First-principles data

## monoclinic WMo2Ga8 in C2/m, no. 12
DFT (r2SCAN) results
Mo–Ga nearest-neighbor distance: 2.54 Å
shortest Ga–Ga distance: 2.62 Å
W–Ga nearest-neighbor distance: 2.62 Å

## monoclinic BiIn2GaSe6 in C2/c, no. 15
r2SCAN+rVV10 results
Bi 6s orbital occupancy per atom: 2.0
DOS-weighted average of E − E_VBM over occupied Bi 6s states: -9.98 eV
Bi 6p orbital occupancy per atom: 2.2
In 5s orbital occupancy per atom: 1.0
DOS-weighted average of E − E_VBM over occupied In 5s states: -5.91 eV
In 5p orbital occupancy per atom: 1.6

## tetragonal AgPbF4 in I4/mcm, no. 140
DFT (r2SCAN) results
energy above the ground-state hull: 0.0 meV/atom
energy of cohesion: 3.50 eV per atom
D_calc: 6.83 g/cm3
ΔE_f with SOC: -1.899 eV per atom

## tetragonal NbRuPd2 in P4/mmm, no. 123
DFT (r2SCAN) results
ε″ (interband, 0.5 eV): 33
ε″ (interband, 0.75 eV): 42
ε″ (interband, 1 eV): 42
ε″ (interband, 1.25 eV): 51
ε″ (interband, 1.5 eV): 65
ε″ (interband, 2 eV): 44

## Sr2PdGa in R3m
r2SCAN+rVV10 results
Pd 4d orbital occupancy per atom: 9.5
normalized first moment of the occupied Pd 4d projected density of states about E_F: -3.20 eV
Ga 4s orbital occupancy per atom: 1.5
normalized first moment of the occupied Ga 4s projected density of states about E_F: -6.20 eV
Ga 4p orbital occupancy per atom: 2.7
normalized first moment of the occupied Ga 4p projected density of states about E_F: -1.97 eV

## BaCu3 in Pmmn
DFT (r2SCAN) results
average Bader volume of Ba: 29.9 Å^3
average Bader volume of Cu: 18.4 Å^3

## orthorhombic YRhPtAu in Pmmm, no. 47
DFT (r2SCAN) results
maximum ρλ over the transport axes: 15.6 ×10⁻¹⁶ Ω m²

## tetragonal CrAl3 in I4/mmm, no. 139
DFT (r2SCAN) results
ε″ (interband, 0.5 eV): 24
ε″ (interband, 0.75 eV): 29
ε″ (interband, 1 eV): 32
ε″ (interband, 1.25 eV): 33
ε″ (interband, 1.5 eV): 26
ε″ (interband, 2 eV): 28

## triclinic C14H17ClN2OS2 in P-1, no. 2
r2SCAN+rVV10 results
electron effective mass: 18.00 mₑ

## orthorhombic ZnNiCoO(PO4)2 in Pnma, no. 62
r2SCAN+U results
local magnetic moment on Ni: -1.65 Bohr magnetons
local magnetic moment on Co: 2.17 Bohr magnetons

## orthorhombic MgPdZnIn in Pmmm, no. 47
DFT (r2SCAN) results
calculated E_gap: 0.00 eV

## rock-salt CsCl in Fm-3m, no. 225
r2SCAN+rVV10 results
formation energy: -2.30 eV per atom
measured: CsCl (Pm-3m): formation enthalpy = -443.04 kJ/mol (298 K)